Calculated properties

monoclinic HfO2 (space group P21/c), Ba on Hf's site next to Ta on Hf's site, charge -2, spin 1/2, about C1 symmetry, nucleus: Ta with 7 O at 1.94 to 2.35 Å, part of the defect and with the most spin by HSE06 hybrid DFT (remark: transition-metal guests' couplings missed their lab check; the orbital term is left out, and may be large; the isotropic part lacks core polarization; in a test radical the isotropic part was over 25% off the all-electron value) → axial ¹⁸¹Ta hyperfine coupling b (A∥ = a + 2b) -70.8 MHz
ordered Hf₀.₅Zr₀.₅O₂ (space group Pc), hydrogen-tantalum pair (Hᵢ–Ta_Hf), polar orthorhombic phase, Hf and Zr in alternate (001) planes, charge +1, spin 1/2, about C1 symmetry, nucleus: Ta with 7 O at 2.01 to 2.31 Å, part of the defect and with the most spin by PBEsol on HSE06 geometries (remark: transition-metal guests' couplings missed their lab check; this charge is never the stable one; the orbital term is left out, and may be large; the isotropic part lacks core polarization) → axial ¹⁸¹Ta hyperfine coupling b (A∥ = a + 2b) -61.7 MHz